{"compound": "Si(100)-2×1 saturated with one OH and one H per dimer (OH groups aligned on one side of the row)", "system": "band of the bend of OH bonded to Si (one mode per cell) at the reacting site before the step O-H* + SiMe3(NMe2) → O-SiMe3* + HNMe2, cell area 1.2 nm²", "method": "PBEsol", "harmonic wavenumber [1/cm]": 876}
{"compound": "a-SiO2 (4.1 OH/nm²)", "system": "band of the antisymmetric deformation of CH3 bonded to Si (6 modes per cell) at the reacting site after the step O-H* + SiMe3Cl → O-SiMe3* + HCl, cell area 1.5 nm²", "method": "rev-vdW-DF2", "remark": "such values missed their lab check in r2SCAN+rVV10; one small patch, and a learned potential made the glass; the product may have lower forms", "intensity-weighted average harmonic wavenumber [1/cm]": 1415}
{"compound": "amorphous Si3N4 with 4.3 F and 4.3 NH per nm²", "system": "band of the Si-F stretch of F bonded to Si (the lower in wavenumber of 2 such; 4 modes per cell), cell area 1.2 nm²", "method": "r2SCAN+rVV10", "remark": "such values missed their lab check in r2SCAN+rVV10; one small patch, and a learned potential made the glass; less sure, as it couples to atoms that were held", "intensity-weighted average harmonic wavenumber [1/cm]": 874, "harmonic wavenumber with deuterium substituted for hydrogen [1/cm]": 881}